Simulation summary

Task: estimate the r²SCAN+U result for CaTi3O7 (Pnma).
Answer: modulus of elasticity in shear 41 GPa and Young's modulus 94 GPa

Q: What does r²SCAN+rVV10 give for NiSbS (P2_13)?
A: The modulus of elasticity in shear is 60 GPa and the Young's modulus is 151 GPa.

Q: What does DFT-r2SCAN give for Hf2BN (Cmcm)?
A: The modulus of elasticity in shear is 147 GPa and the Young's modulus is 363 GPa.

Q: What does DFT-r2SCAN give for TiMn2GaC2 (P6_3/mmc)?
A: The modulus of elasticity in shear is 116 GPa and the Young's modulus is 283 GPa.

Q: What does DFT-r2SCAN give for In3AlP4 (P-4m2)?
A: The modulus of elasticity in shear is 38 GPa and the Young's modulus is 97 GPa.

Task: estimate the DFT-r2SCAN result for InHf4N3 (P6_3/mmc).
Answer: modulus of elasticity in shear 122 GPa and Young's modulus 303 GPa

Q: What does r²SCAN+rVV10 give for γ-CuI?
A: The modulus of elasticity in shear is 15 GPa and the Young's modulus is 42 GPa.

Task: estimate the DFT-r2SCAN result for Ba4InSbO8 (Cmmm).
Answer: modulus of elasticity in shear 52 GPa and Young's modulus 133 GPa

Task: estimate the DFT-r2SCAN result for TiCo4Ga3 (Im-3m).
Answer: modulus of elasticity in shear 93 GPa and Young's modulus 237 GPa

Q: What does r²SCAN+rVV10 give for RbDyCdSe3 (Cmcm)?
A: The modulus of elasticity in shear is 17 GPa and the Young's modulus is 43 GPa.

Task: estimate the DFT-r2SCAN result for MgZnGe (Pnma).
Answer: modulus of elasticity in shear 28 GPa and Young's modulus 75 GPa

Task: estimate the r²SCAN+rVV10 result for NaAsS2 (R-3).
Answer: modulus of elasticity in shear 12 GPa and Young's modulus 30 GPa

Task: estimate the DFT-r2SCAN result for B2 LuRh.
Answer: modulus of elasticity in shear 53 GPa and Young's modulus 140 GPa

Q: What does DFT-PBEsol give for MgPt3 (Pm-3m)?
A: The modulus of elasticity in shear is 93 GPa and the Young's modulus is 244 GPa.

Task: estimate the DFT-r2SCAN result for Rh3Pb2Sb (Cmcm).
Answer: modulus of elasticity in shear 44 GPa and Young's modulus 120 GPa

Q: What does DFT-r2SCAN give for PrPdIn5 (P4/mmm)?
A: The modulus of elasticity in shear is 29 GPa and the Young's modulus is 75 GPa.

Q: What does DFT-r2SCAN give for Ca47VSn16O16 (I4/mmm)?
A: The modulus of elasticity in shear is 52 GPa and the Young's modulus is 121 GPa.

Q: What does DFT-r2SCAN give for BaPdGe2 (Pmmn)?
A: The modulus of elasticity in shear is 21 GPa and the Young's modulus is 56 GPa.

Q: What does r²SCAN+rVV10 give for Ta2Ni3Se8 (Pbam)?
A: The modulus of elasticity in shear is 28 GPa and the Young's modulus is 68 GPa.

Task: estimate the DFT-r2SCAN result for Zr5Pb3Te (P63/mcm).
Answer: modulus of elasticity in shear 57 GPa and Young's modulus 144 GPa

Task: estimate the DFT-r2SCAN result for AlCl3 (Cmcm).
Answer: modulus of elasticity in shear 31 GPa and Young's modulus 74 GPa

Task: estimate the r²SCAN+rVV10 result for α-Na3SbS4.
Answer: modulus of elasticity in shear 11 GPa and Young's modulus 28 GPa

Q: What does DFT-r2SCAN give for B2 LaCd?
A: The modulus of elasticity in shear is 18 GPa and the Young's modulus is 49 GPa.

Q: What does DFT-r2SCAN give for Rb3Ca2F7 (P42/mnm)?
A: The modulus of elasticity in shear is 18 GPa and the Young's modulus is 47 GPa.